Computed values

DFT (r2SCAN) predicts that monoclinic TiSi8N12 in P21/m has a V/N of 10.7 Å^3/atom.
r2SCAN+rVV10 gives monoclinic FeW7Se15S in Cm a V/N of 20.5 Å^3/atom.